Calculated properties

r²SCAN+rVV10 predicts that a surface Ge atom (bonded to 3 Ge, and to C of the adsorbate; 0.5 Å below the adsorbate-free surface's top heavy atom) beside intact adsorbed acetylacetone (enol) on bare Ge(100), with buckled dimers (p(2×2)) (coverage 0.78 per nm²) has a minimum bond distance r<sub>min</sub>(Ge–Ge) of 2.44 angstrom, a maximum Ge–Ge bond length of 2.48 angstrom and a surface–adsorbate Ge–C bond length of 2.05 angstrom.